DFT results

formula & symmetry & theory & density of states at the Fermi level [per eV per atom] \\
\hline
Fe4CoAl & P4/mmm & r2SCAN & 0.59 \\